DFT results

RuCp2 adsorbed on a free monolayer of WSe2, molecular adsorption, coverage 0.66 nm⁻²; r2SCAN+rVV10; shortest non-bonded adsorbate H to surface Se distance 2.94 Å